Computed values

1. (-111) surface of monoclinic HfO2, hydroxylated with 2.3 terminal and 2.3 bridging OH plus 2.3 H2O per nm², reaction O-H* + Si2Cl6 → O-Si(SiCl3)Cl2* + HCl (first ligand exchange; SiCl3 = trichlorosilyl), 1.31 nm² supercell: RPBE//r2SCAN+rVV10 (remark: r2SCAN+rVV10 missed its lab check on barriers; other bonds change too; the saddle covers only part of the step) activation barrier (largest rise from a minimum to a saddle) 0.35 eV, transition-state energy (relative to the separated reactants) 0.84 eV, reverse barrier (from an intermediate) 0.75 eV, overall barrier (largest rise from any state to a later one, desorption included) 0.84 eV
2. pristine TiN(100), one impact of a neutral 50 eV Ar atom, incident at 75° from the normal, on a line that passes 1.63 Å from N at the top and 1.45 Å from Ti 0.2 Å below the top, slab at 0 K, depths below the host's highest atom, negative above it: r2SCAN molecular dynamics (remark: one trajectory, not a mean) depth of the projectile (at 0.8 fs) -4.10 Å, depth of the projectile (at 5 fs) -3.93 Å, depth of the projectile (at 9.2 fs) -3.76 Å, depth of the projectile (at 13.4 fs) -3.60 Å, depth of the projectile (at 17.6 fs) -3.43 Å, depth of the projectile (at 21.8 fs) -3.26 Å